DFT results

When In5N2As3 (I-4m2) is calculated with HSE06, the formation energy is -0.02 eV per atom.